Al4Y4Ge3Si [Amm2], (001) plane strained biaxially by +2% by PBEsol => first-shell Ge bond distance (max.) 3.067 Å, strain along the (001) plane normal -1.260 %